1. TiTaSi₂ [Immm], +3% biaxial strain parallel to (010): DFT-PBE density of electronic states g(E) within roughly 0.2 eV on either side of the Fermi level 0.578 states/eV per atom, Fermi-surface average of vF 5.230 10⁵ m/s, elastic strain energy 26.68 meV/atom, mean in-plane normal stress in the tension-positive convention 8.336 GPa